rhombohedral GaInZnO4 (R3m), Zr dopant on a Zn site, ordered structure, charge state +2, phonon-carrier scattering neglected, defect concentration 1×10²⁰ cm⁻³, directionally averaged by r2SCAN + T-matrix and Boltzmann transport (remark: this method missed its lab check on dopants that give free carriers; the real, disordered material conducts heat much less well) => phonon thermal conductivity at 300 K with the defect's mass mismatch but unchanged force constants 24.0 W m⁻¹ K⁻¹
Ru(0001), with a quarter layer of O in hcp hollows (2×2), I atom (bonded to C, and to Ru of the surface) of intact adsorbed EtI, coverage 0.99 per nm² by r2SCAN+rVV10 => r(I-C) 2.20 angstrom, I(adsorbate)-Ru(surface) bond distance 2.71 angstrom, vertical position with respect to the top non-H surface atom prior to adsorption 1.5 angstrom
a 5-atom In cluster on Mo(110), unreacted with the surface by r2SCAN+rVV10 (remark: this method missed its lab check; a larger cell may hold a lower, longer shape) => energy of the heaped or upright form less the flat-lying form 0.96 eV
amorphous SiO2 film surface with an areal OH density of 4.1/nm², reaction O-H* + Hf(NO3)4 → O-Hf(NO3)3* + HNO3, lateral cell area 1.45 nm², under 10 Pa of gas by transition-state theory on r2SCAN+rVV10 (remark: this method missed its lab check on sticking probabilities; one patch of a glass that a learned potential made; the slab has a lower form) => Arrhenius activation energy referenced to the adsorbed state at 250 °C 1.11 eV, lg(A/s⁻¹) for the forward reaction of the adsorbed reactant, T = 250 °C 14.6, log k (base 10, k in s⁻¹) for the surface reaction from the adsorbed state at 250 °C 3.8, log10 of the backward rate constant (s⁻¹) at 250 °C 7.7, log10 of the reaction probability per impingement at T = 250 °C -2.6
freestanding HfO2 membrane with (110) faces and 7 cation layers, derived from the polar oIII polymorph (Pca2_1), without surface passivation, polar axis along [001] by r2SCAN+rVV10 (remark: not checked against measurements) => mean metal–ligand bond distance ⟨d⟩ in metal layer 7 numbered from the termination with the higher vacuum level 2.061 angstrom
Si(100)-(2×1), with one NH2 and one H on each dimer, and every NH2 on the same side of the row, recoil ejection of Si(NH2) from the surface, entire Si(NH2) fragment knocked perpendicularly away from the surface, initially held by 3 Si–Si bonds with its Si atom 2.25 Å lower than the highest atom, lateral cell area 1.18 nm², 0 K by r2SCAN => mean length of its Si-Si bonds to the surface (before the kick) 2.38 Å, Si-N bond length within the group (before the kick) 1.74 Å, mean N-H bond length within the group (before the kick) 1.02 Å, pre-recoil total Bader charge of the fragment 0.11 e